Computed values

With DFT (r2SCAN), we obtain for a neutral missing Co atom (v_Co) in kagome CoSn (Co-rich regime) a defect formation enthalpy ΔHf of 0.28 eV. Calculations on a neutral missing La atom (v_La) in LaFeN3 (P-1) (La-rich regime) with DFT (r2SCAN) yield a defect formation enthalpy ΔHf of 5.40 eV. With DFT (r2SCAN), we obtain for a neutral O vacancy in SrTa2O6 (Pnma) (site 8d at 0.02 0.53 0.28, O-rich) a defect formation enthalpy ΔHf of 6.45 eV. Calculations on a neutral missing S atom (v_S) in Mg5SeS4 (I4/mmm) (Wyckoff position 4e at (0, 0, 0.1), S-rich limit) with DFT (r2SCAN) yield a defect formation enthalpy ΔHf of 4.79 eV. Calculations on a neutral Sb vacancy in Y3SbO7 (Cmcm) (Sb-rich) with DFT (r2SCAN) yield a defect formation enthalpy ΔHf of 10.93 eV. With DFT (r2SCAN), we obtain for a neutral missing Ag atom (v_Ag) in La2Ag2O5 (C2/m) (Ag-rich regime) a defect formation enthalpy ΔHf of 0.67 eV. With r2SCAN+rVV10, we obtain for a neutral missing Bi atom (v_Bi) in CdAlBiTe (R3m) (Bi-rich regime) (remark: ends as Cd on Bi's site beside a vacancy of Cd) a defect formation enthalpy ΔHf of 2.64 eV. Calculations on a neutral missing Ni atom (v_Ni) in double perovskite La2NiRuO6 (Ni-rich regime) with r2SCAN+U yield a defect formation enthalpy ΔHf of 1.23 eV. Calculations on a neutral missing In atom (v_In) in BaIrIn4 (Pmma) (Wyck. 2f, frac. coords [0.25, 0.5, 0.06], In-rich regime) with DFT (r2SCAN) yield a defect formation enthalpy ΔHf of 1.36 eV. With DFT (r2SCAN), we obtain for a neutral missing Ni atom (v_Ni) in Hf6NiGa2 (P-62m) (Ni-rich regime) a defect formation enthalpy ΔHf of 1.98 eV. Calculations on a neutral missing vanadium atom (Va_V) in VSb2O5 (Pnma) (V-rich regime) with r2SCAN+U yield a defect formation enthalpy ΔHf of 5.90 eV. Calculations on a neutral Sr vacancy in SrBi3 (Pm-3m) (Sr-rich) with r2SCAN+rVV10 yield a defect formation enthalpy ΔHf of 2.81 eV. Calculations on a neutral missing K atom (v_K) in K4NdDy3Te8 (R-3m) (Wyckoff position 9e at (0.5, 0, 0), K-rich limit) with r2SCAN+rVV10 yield a defect formation enthalpy ΔHf of 3.15 eV. With DFT (r2SCAN), we obtain for a neutral missing Ga atom (v_Ga) in InGaN2 (Pmc21) (Ga-rich regime) a defect formation enthalpy ΔHf of 6.94 eV. Calculations on a neutral missing Ga atom (v_Ga) in Ba5Ga5Sn (P-6m2) (3k position, fractional coordinates 0.81, 0.19, 0.5, Ga-rich chemical potentials) with DFT (r2SCAN) yield a defect formation enthalpy ΔHf of 1.42 eV. Calculations on a neutral missing Ga atom (v_Ga) in CaGaN (P4/nmm) (Ga-rich regime) with DFT (r2SCAN) yield a defect formation enthalpy ΔHf of 2.68 eV. Calculations on a neutral missing Te atom (v_Te) in Ga2Te5 (digallium pentatelluride) (I4/m) (Wyckoff 2a, (x, y, z) = (0, 0, 0), Te-rich chemical potentials) with r2SCAN+rVV10 yield a defect formation enthalpy ΔHf of 1.73 eV. Calculations on a neutral missing S atom (v_S) in Sc7SiS5 (Cmcm) (Wyckoff 4a, (x, y, z) = (0, 0, 0), S-rich chemical potentials) with DFT (r2SCAN) yield a defect formation enthalpy ΔHf of 4.29 eV. Calculations on a neutral missing Rb atom (v_Rb) in Rb2Cu(H2P2O7)2·2H2O (P-1) (Rb-rich regime) with DFT (r2SCAN) yield a defect formation enthalpy ΔHf of 4.92 eV. Calculations on a neutral missing Se atom (v_Se) in Th3P4-type La3Se4 (Se-rich regime) with r2SCAN+rVV10 yield a defect formation enthalpy ΔHf of 4.19 eV. With DFT (r2SCAN), we obtain for a neutral missing Ca atom (v_Ca) in Ca6Au5 (Immm) (4g site at (0, 0.25, 0), under Ca-rich conditions) a defect formation enthalpy ΔHf of 1.36 eV. With r2SCAN+rVV10, we obtain for a neutral missing Te atom (v_Te) in Cd7ZnTe8 (F-43m) (Wyckoff position 16e at (0.87, 0.87, 0.87), Te-rich limit) a defect formation enthalpy ΔHf of 2.66 eV. Calculations on a neutral missing Co atom (v_Co) in Co3NiSi8 (Pm-3m) (Co-rich regime) with DFT (r2SCAN) yield a defect formation enthalpy ΔHf of 2.44 eV. With r2SCAN+rVV10, we obtain for a neutral missing Te atom (v_Te) in 2H-tungsten telluride (Te-rich regime) a defect formation enthalpy ΔHf of 2.78 eV. With DFT (r2SCAN), we obtain for a neutral missing O atom (v_O) in Bi6SeO12 (R-3) (Wyckoff position 18f (0.04, 0.16, 0.89), in the O-rich limit) (remark: Another defect let the crystal relax to a form that is 7 meV per atom lower, so the crystal is unstable at 0 K, and these numbers are for the undistorted form) a defect formation enthalpy ΔHf of 0.72 eV. Calculations on a neutral missing Zn atom (v_Zn) in SrNi4Zn8 (I4/mmm) (under Zn-rich conditions, 8i site with fractional coordinates 0.34, 0, 0) with DFT (r2SCAN) yield a defect formation enthalpy ΔHf of 0.95 eV. With DFT (r2SCAN), we obtain for a neutral Ni vacancy in orthorhombic NiGe (Pnma) (Ni-rich) a defect formation enthalpy ΔHf of 1.30 eV. Calculations on a neutral missing Pd atom (v_Pd) in SrPd2P2 (I4/mmm) (Pd-rich regime) with DFT (r2SCAN) yield a defect formation enthalpy ΔHf of 0.80 eV. With r2SCAN+rVV10, we obtain for a neutral missing Zn atom (v_Zn) in CdZnSe2 (R3m) (Zn-rich regime) a defect formation enthalpy ΔHf of 3.47 eV. Calculations on a neutral missing Mn atom (v_Mn) in Mn7Pd9 (I4/mmm) (Wyckoff 2a, (x, y, z) = (0, 0, 0), Mn-rich chemical potentials) with DFT (r2SCAN) yield a defect formation enthalpy ΔHf of 2.24 eV. With r2SCAN+rVV10, we obtain for a neutral missing Zn atom (v_Zn) in MgZnSe2 (Pmn21) (Zn-rich regime) a defect formation enthalpy ΔHf of 4.19 eV. With DFT (r2SCAN), we obtain for a neutral missing Hg atom (v_Hg) in rock-salt mercuric selenide (Hg-rich regime) (remark: Another defect let the crystal relax to a form that is 8 meV per atom lower, so the crystal may be unstable, though in a metal so small a gain may come from the sampling of k-points) a defect formation enthalpy ΔHf of 1.25 eV.